Calculated properties

- MgSn2Y3 in #123, with the lattice vectors of MgY3Ga2: vdW-DF2 DOS within ~0.2 eV of E_F 0.570 states/eV per atom
- B3C2Gd2 in #65, +0.75% uniaxial deformation along [001]: HSEsol DOS within ~0.2 eV of E_F 0.220 states/eV per atom, spin polarisation of the electronic states near the Fermi level 11.19 %, largest local magnetic moment (spin contribution) 7.059 Bohr magnetons
- CaCo2O3 in #65: DFT-r2SCAN DOS within ~0.2 eV of E_F 0.421 states/eV per atom, spin polarisation of the electronic states near the Fermi level -39.13 %, largest local magnetic moment (spin contribution) 1.640 Bohr magnetons
- Ag2CuSn3Y3 in #189: DFT-PBEsol DOS within ~0.2 eV of E_F 0.615 states/eV per atom
- Ba2NiO6Re in #225: PBEsol+U DOS within ~0.2 eV of E_F 0.677 states/eV per atom, spin polarisation of the electronic states near the Fermi level 16.29 %, largest local magnetic moment (spin contribution) 1.373 Bohr magnetons; vs measured: Ba2NiO6Re (six-layer hexagonal, P3m1): ordered moment 1.6 μB (for Ni, along c, neutron powder diffraction)
- AgPt6Sc in #123, biaxial ε_∥ = +0.8%, (001) plane: DFT (LDA) DOS within ~0.2 eV of E_F 0.974 states/eV per atom, energy difference ΔE with respect to the unstrained lattice 1.845 meV per atom, direction-averaged in-plane stress σ_ip (positive for tension) 2.356 GPa
- Ga5IrU in #123, +1% uniaxial deformation along [100]: DFT-HSE06 DOS within ~0.2 eV of E_F 0.462 states/eV per atom, energy difference ΔE with respect to the unstrained lattice -1.429 meV per atom, σ_uniaxial (tensile > 0) 0.738 GPa
- Eu2N2O2Si in #164, at 2 GPa: TM DOS within ~0.2 eV of E_F 1.040 states/eV per atom, spin polarisation of the electronic states near the Fermi level 99.88 %, largest local magnetic moment (spin contribution) 5.911 Bohr magnetons
- MoReS6Ti in #156: DFT (LDA) DOS within ~0.2 eV of E_F 0.499 states/eV per atom, largest local magnetic moment (spin contribution) 0.001 Bohr magnetons
- CuRu2Zr3 in #123, with the lattice vectors of Zr3Fe2Cu: DFT-r2SCAN DOS within ~0.2 eV of E_F 0.545 states/eV per atom
- In2MgN in #194: AM05 (remark: doubtful) DOS within ~0.2 eV of E_F 0.226 states/eV per atom
- Sc2Mn3Ga in R-3m, at 5 GPa: TM DOS within ~0.2 eV of E_F 0.785 states/eV per atom
- Pd2Ta3 in #139, (100) in-plane biaxial strain of +3%, no out-of-plane cell relaxation: WC DOS within ~0.2 eV of E_F 0.740 states/eV per atom
- Ba3Cd4Ge2 in #12: MVS DOS within ~0.2 eV of E_F 0.481 states/eV per atom
- FeIrNiV in #47, biaxial ε_∥ = -0.5%, (001) plane: DFT-r2SCAN (remark: doubtful) DOS within ~0.2 eV of E_F 0.484 states/eV per atom, Fermi-surface average of v_F 3.798 10⁵ m/s, spin polarisation of the electronic states near the Fermi level -63.93 %, largest local magnetic moment (spin contribution) 2.770 Bohr magnetons, energy difference ΔE with respect to the unstrained lattice 0.624 meV per atom, direction-averaged in-plane stress σ_ip (positive for tension) -1.580 GPa
- tantalum monophosphide in #225: DFT-HSE06 DOS within ~0.2 eV of E_F 0.556 states/eV per atom, Fermi-surface average of v_F 8.985 10⁵ m/s, E − E(I41md) 621.9 meV per atom